First-principles data

YMn2CmO3Se2 (space group C222) by HSE06 hybrid DFT => calculated energy gap 2.97 eV